Calculated properties

- L10 FePt in P4/mmm, +2% uniaxial strain along [100]: DFT-HSE06 calculated band gap 0.00 eV
- YAlN2 in P3m1, -3% uniaxial strain along [1-100]: QSGW calculated band gap 3.37 eV
- BaInSiH in P3m1, no. 156, same cell size and shape as BaInGeH: DFT-HSE06 calculated band gap 1.00 eV
- NaTlSSe in I2₁2₁2₁, no. 24: DFT (LDA) calculated band gap 0.78 eV
- intermetallic TaFePtPd in I-4m2, no. 119: MS1 calculated band gap 0.00 eV
- rhodium diarsenide in P2₁/c, no. 14: HSEsol calculated band gap 0.72 eV; vs measured: optical gap 1.15 eV (300 K, direct)
- ZnO in P42/mnm, +2.4% uniaxial strain along [001]: evGW0@r2SCAN calculated band gap 2.79 eV; vs measured: unstrained ZnO (P63mc): band gap 3.4 eV (298 K)
- intermetallic MnPt₅ in Cmmm, no. 65: DFT-HSE06 calculated band gap 0.00 eV
- TiNbAlC (titanium niobium aluminum carbide) in P6₃mc, no. 186: DFT-r2SCAN calculated band gap 0.00 eV
- BaAg₂SnS₃Se in P1, no. 1: DFT-HSE06 calculated band gap 1.32 eV
- Zr₅GeTa₂C₂ in I4/mmm, no. 139: r2SCAN+SOC calculated band gap 0.00 eV
- Zr3PdZn2 in P4/mmm: HISS calculated band gap 0.00 eV